Calculated properties

Q: What does rMS-RPBEl give for the (110) face of Fe3Co2Pd [P4/mmm, #123] (7.7 Å film)?
A: The mean density of states in a window of roughly ±0.2 eV centred on EF is 0.705 states/eV per atom, the DOS spin polarization near EF is -53.30 % and the largest local magnetic moment (spin contribution) is 3.077 μ_B.

Task: estimate the r2SCAN result for the (10-10) face of SrPdGa2 [R-3m, #166] (9.9 Å film).
Answer: mean density of states in a window of roughly ±0.2 eV centred on EF 0.516 states/eV per atom

Task: estimate the HSE06 result for the (11-20) face of MgYPt2Si2 [P-3m1, #164] (8.4 Å film).
Answer: mean density of states in a window of roughly ±0.2 eV centred on EF 0.415 states/eV per atom

Task: estimate the r2SCAN+D3(BJ)+SOC result for the (11-20) face of LaYPS [R3m, #160] (6.1 Å film).
Answer: mean density of states in a window of roughly ±0.2 eV centred on EF 0.395 states/eV per atom

Q: What does HSE12s give for Hf2CBi [P6_3/mmc, #194]?
A: The mean density of states in a window of roughly ±0.2 eV centred on EF is 0.373 states/eV per atom.

Task: estimate the r2SCAN result for SrCaAu2Sn2 [P-3m1, #164].
Answer: mean density of states in a window of roughly ±0.2 eV centred on EF 0.285 states/eV per atom

Q: What does HSE06 give for the (101) face of Zr4AuGa [P4/mcc, #124] (4.2 Å film)?
A: The mean density of states in a window of roughly ±0.2 eV centred on EF is 0.866 states/eV per atom.

Task: estimate the WC result for the (110) face of L10 PtHg (12.6 Å film) (remark: doubtful).
Answer: mean density of states in a window of roughly ±0.2 eV centred on EF 0.367 states/eV per atom

Q: What does r2SCAN give for the (0001) surface of CaAu3Zn3 [P63/m] (10.5 Å film) (remark: doubtful)?
A: The mean density of states in a window of roughly ±0.2 eV centred on EF is 0.293 states/eV per atom.

Q: What does PBEsol give for the (100) surface of Ni2CuIn [I-4m2] (5.6 Å film)?
A: The mean density of states in a window of roughly ±0.2 eV centred on EF is 1.018 states/eV per atom.

Q: What does BEEF-vdW give for the (001) face of Rh4InSe8 [F-43m, #216] (10.5 Å film)?
A: The mean density of states in a window of roughly ±0.2 eV centred on EF is 0.521 states/eV per atom.

Task: estimate the MS1 result for a (10-11)-cut slab of MgB2 (about 11 Å thick, with Al for the outermost Mg).
Answer: mean density of states in a window of roughly ±0.2 eV centred on EF 0.222 states/eV per atom

Task: estimate the r2SCAN result for the (10-10) face of Ni2AgIn2 [P-3m1, #164] (11.2 Å film).
Answer: mean density of states in a window of roughly ±0.2 eV centred on EF 0.560 states/eV per atom

Q: What does PBEsol give for the (100) face of YZrAs [P4/nmm, #129] (4.1 Å film)?
A: The mean density of states in a window of roughly ±0.2 eV centred on EF is 1.708 states/eV per atom.

Task: estimate the r2SCAN result for the (10-10) face of TiNbGe [P-62m, #189] (17.8 Å film).
Answer: mean density of states in a window of roughly ±0.2 eV centred on EF 0.593 states/eV per atom

Task: estimate the r2SCAN result for the (001) face of FeCo3Ge [Cmcm, #63] (4.0 Å film).
Answer: mean density of states in a window of roughly ±0.2 eV centred on EF 0.663 states/eV per atom and largest local magnetic moment (spin contribution) 3.163 μ_B